DFT results

Crystal, Symmetry, System, Theory, Remark, Result
alpha-quartz SiO2, P3221, "interstitial H, net spin 0 μB at charge +1 and 1 μB at charge 0", HISS, one charge is never the lowest (negative U); one vibration describes it poorly; such values missed their lab check, "Huang–Rhys factor in charge state +1, starting from the geometry of charge state 0 66; energy of the effective phonon mode at charge +1, 1D configuration coordinate for the +1/0 transition 86 meV; energy of the effective phonon mode at charge 0, 1D configuration coordinate for the +1/0 transition 34 meV"
monoclinic hafnium(IV) oxide, P2₁/c, "Ag interstitial defect, net spin moment: 1 μB for charge 0, 0 μB for charge -1", DD-r²SCAN, one charge is never the lowest (negative U); one vibration describes it poorly; such values missed their lab check, "Huang–Rhys factor in charge state 0, starting from the geometry of charge state -1 59; energy of the effective phonon mode at charge 0, 1D configuration coordinate for the 0/-1 transition 22 meV; Huang–Rhys factor in charge state -1, starting from the geometry of charge state 0 43; energy of the effective phonon mode at charge -1, 1D configuration coordinate for the 0/-1 transition 20 meV"
beta-trisilicon tetranitride, -, "Ta substituting for Si, net spin moment: 1 μB for charge -2, 0 μB for charge -3", DFT (r2SCAN), one vibration describes it poorly; such values missed their lab check, "Huang–Rhys factor in charge state -2, starting from the geometry of charge state -3 30; energy of the effective phonon mode at charge -2, 1D configuration coordinate for the -2/-3 transition 47 meV; Huang–Rhys factor in charge state -3, starting from the geometry of charge state -2 30; energy of the effective phonon mode at charge -3, 1D configuration coordinate for the -2/-3 transition 40 meV; emission FWHM at 0 K for hole capture in charge state -3 0.43 eV"